Simulation summary

| Formula | Space group | Functional | Heat of formation [eV per atom] |
|---|---|---|---|
| SnGeS₃ | P2₁/c, No. 14 | r²SCAN, corrected for spin-orbit coupling | -0.44 |